Within optB88-vdW//r²SCAN+rVV10, MoCl5 adsorbed on a full inhibitor layer of acetone (bound by acetone → C3H5O* + ½ H2; 3.4 per nm²), less one molecule per cell, on clean TiN (100) facet (1.78 nm² cell) (remark: not checked against measurements) is found to have a molecular adsorption energy (negative if bound) of -3.80 eV.
Within r²SCAN+rVV10, the reaction O-H* + Hf(NEtMe)4 → O-Hf(NEtMe)3* + HNEtMe (Hf(NEtMe)4 = tetrakis(ethylmethylamido)hafnium) on m-HfO2(-111) with surface hydroxyls present as bridging OH (2.3 nm⁻²) and terminal OH (2.3 nm⁻²) (1.31 nm² cell) (remark: not checked against measurements) is found to have a reaction energy (from the separated reactants to the adsorbed products) of -3.21 eV, a reaction energy (from the separated reactants to the separated products) of -2.68 eV, a reaction energy (from the separated reactants to the separated products, with the surface annealed) of -2.95 eV and a desorption energy of the gaseous product of 0.52 eV.
Within r²SCAN+rVV10, the reaction Mo(CO)6 → Mo(CO)5* + CO on α-cristobalite SiO2(101) with a surface NH2 density of 4.9 nm⁻² (1.63 nm² cell) (remark: the slab has a lower form; the surface is metastable, as it has a lower form) is found to have a length of the new Mo-N bond in the product of 2.34 Å.
Within rev-vdW-DF2//r²SCAN+rVV10, tetrakis(dimethylamido)hafnium adsorbed on a full inhibitor layer of 1,2-ethanedithiol (bound by ethanedithiol → C2H5S2* + ½ H2; 3.2 per nm²), less one molecule per cell, on bare Ru(0001) (1.57 nm² cell) (remark: not checked against measurements) is found to have a molecular adsorption energy (negative if bound) of -0.96 eV.
The reaction AlMe3 → C3H8Al* + H* (by C-H scission; AlMe3 = trimethylaluminium) at a full inhibitor layer of butanethiol (bound by BuSH → C4H9S* + ½ H2; 6.1 per nm²) on bare tungsten(110) (1.48 nm² cell) was studied in optB88-vdW//r²SCAN+rVV10 (remark: not checked against measurements; the inhibitors move aside, over an unknown barrier), where its reaction energy (from the separated reactants to the adsorbed products) equals 1.33 eV.